r²SCAN gives NaLa2RuO6 [P21/c] a density of 6.22 g/cm³, an energy above competing phases of -40 meV/atom and a cohesive energy of 5.87 eV/atom. r²SCAN gives ThCoGa4 [Cmcm] a density of 8.94 g/cm³, an energy above competing phases of 9 meV/atom, a cohesive energy of 4.13 eV/atom and a states at Fermi level of 0.40 per eV per atom. r²SCAN predicts that vuagnatite (CaAlSiO<sub>4</sub>(OH)) has a shear modulus of 93 GPa and a Young's modulus of 230 GPa. r²SCAN+rVV10 gives the (20-1) surface plane of monoclinic SbB<sub>3</sub>O<sub>6</sub> [C2, #5] (remark: may be polar) a surface energy of 1.05 J/m². G0W0 with spin-orbit coupling predicts that tetragonal SrLa<sub>2</sub>Te<sub>4</sub> [I-42d, #122] has a calculated band gap of 2.05 eV. r²SCAN gives tetragonal NbZn<sub>2</sub>Ga [P4/mmm, #123] a volume of 15.0 Å³ per atom. r²SCAN predicts that the (100) surface plane of orthorhombic Y<sub>3</sub>Au [Pnma, #62] has a surface energy of 1.10 J/m². r²SCAN+U gives triclinic Ca<sub>5</sub>Co<sub>3</sub>Si<sub>4</sub>O<sub>16</sub> [P-1, #2] a volume of 12.6 Å³ per atom. r²SCAN+U, with HSE06's ε∞ predicts that NiV2O6 [P-1] has a highest vibration at Γ, with the longitudinal shift of 1038 cm⁻¹. r²SCAN+U gives rhombohedral WMnLi2O6 [R3] a volume of 9.4 Å³ per atom. AFQMC on cohesion (against r²SCAN) predicts that cubic Li<sub>4</sub>ScF<sub>7</sub> [F-43m, #216] has a correction by AFQMC to the cohesive energy of 0.05 eV per atom. r²SCAN gives B3 MgTe a bulk modulus of 37 GPa. r²SCAN predicts that orthorhombic Ta<sub>2</sub>CoB<sub>2</sub> [Immm, #71] has a largest atomic moment of 0.66 μB, a magnetisation of 0.00 T, a size of the spin polarisation at Fermi level of 0.00 % and a lead of parallel spins over the best other order of -12 meV per magnetic atom. r²SCAN predicts that cubic ZrCuIn [F-43m, #216] has a volume of 19.9 Å³ per atom. DD-RSH-CAM with spin-orbit coupling gives monoclinic Mg<sub>4</sub>CdO<sub>5</sub> [C2/m, #12] a calculated excess of the least direct gap over the band gap by DD-RSH-CAM of 0.42 eV. HSE06, on optB86b-vdW's cells gives rhombohedral BiGeTe<sub>3</sub> [R-3, #148] a HSE06 gap's change for 1% of stretch in the plane of -86 meV.